formula; case; functional; remark; ΔBE(F 1s) vs. F bonded to Mo in MoF6(g) [eV]; F 1s CLS in the initial-state approximation, relative to F bonded to Mo in isolated MoF6 molecules [eV]; final-state contribution to the F 1s core-level shift relative to F bonded to Mo in gas-phase MoF6 [eV]
amorphous InGaZnO4 with 6.9 OH per nm²; "F atom (in F6Mo; bonded to Mo, and to Zn of the surface) of reacted MoF6 (turned into F6MoO (with O from the slab, on In and Zn)), coverage 0.86 per nm²"; r2SCAN ΔSCF on r2SCAN+rVV10 geometries; "not checked against measurements; one small patch, and a learned potential made the glass; the surface is metastable, as it has a lower form; other products may be lower"; -3.24; -2.28; -0.96